First-principles data

the La3Mg4Ge4(011) surface (space group Immm, No. 71) was studied in DFT-r2SCAN, where its work function φ equals 2.35 eV.
Within DFT-PBE, the CsPt2Ge2(001) surface (space group I4/mmm, No. 139) is found to have a work function φ of 1.68 eV.
the Ba4Y3Pb4(001) surface (space group P-42m, No. 111) was studied in DFT-PBE, where its work function φ equals 1.79 eV.
the LaPt4In(100) surface (space group F-43m, No. 216) was studied in DFT-PBE, where its work function φ equals 3.30 eV.
Within DFT-PBE, the CsNi5InSe2(001) surface (space group P4/mmm, No. 123) (spin polarization neglected) is found to have a work function φ of 1.23 eV.
Within DFT-r2SCAN, the WMnB(112) surface (space group Pnma, No. 62) is found to have a work function φ of 4.57 eV.
the Li2Sr3Rh7(01-12) surface (space group R-3m, No. 166) was studied in DFT-r2SCAN, where its work function φ equals 3.23 eV.
Within DFT-PBE, the Li2PtSn(110) surface (space group F-43m, No. 216) is found to have a work function φ of 3.96 eV.
Within r2SCAN+rVV10, the CaThIr(010) surface (space group Cmcm, No. 63) is found to have a work function φ of 2.79 eV.
Within DFT-r2SCAN, the L21 ScNi2Ga(110) surface (spin polarization neglected) is found to have a work function φ of 3.91 eV.
Within DFT-r2SCAN, the SrCuC(20-3) surface (space group C2/m, No. 12) is found to have a work function φ of 3.03 eV.
Within r2SCAN+rVV10, the BaTe2O7(001) surface (space group I4/mmm, No. 139) is found to have a work function φ of 9.24 eV.
Within DFT-PBE, the YRhPb(10-10) surface (space group P-62m, No. 189) is found to have a work function φ of 3.57 eV.
Within DFT-PBE, the Cs4LiSiO4(110) surface (space group I-4, No. 82) is found to have a work function φ of 1.72 eV.
The (10-10) surface of IrSb (space group P63/mmc) was studied in DFT-PBE, where its work function φ equals 4.68 eV.
Within DFT-r2SCAN, the copper(111) surface is found to have a work function φ of 4.87 eV. Experimentally, it has a work function of 4.94 eV (single crystal, (111) face, clean surface).
Within DFT-PBE, the cerium monotelluride(100) surface (space group Fm-3m, No. 225) is found to have a work function φ of 3.01 eV.
The (100) surface of BaCaPd (space group P4/nmm) was studied in DFT-r2SCAN, where its work function φ equals 2.46 eV.
Within DFT-PBE, the BaIr2(0001) surface (space group P6/mmm, No. 191) is found to have a work function φ of 1.67 eV.
the LiSrPt(10-11) surface (space group P6_3/mmc, No. 194) was studied in DFT-PBE, where its work function φ equals 2.75 eV.
the BaRh4Al2As2(001) surface (space group I4/mmm, No. 139) was studied in DFT-r2SCAN, where its work function φ equals 1.49 eV.
the Li2PdSb(311) surface (space group Fm-3m, No. 225) was studied in DFT-r2SCAN, where its work function φ equals 3.52 eV.
the BaW2P2(001) surface (space group I4/mmm, No. 139) was studied in DFT-PBE, where its work function φ equals 1.72 eV.
Within DFT-r2SCAN, the (211) surface of OsAl (space group Pm-3m) is found to have a work function φ of 4.99 eV.